Simulation summary

Hf2ZrNbO8 in Pmm2, No. 25 was studied in DFT (PBEsol), where its V/N equals 10.7 A^3/atom.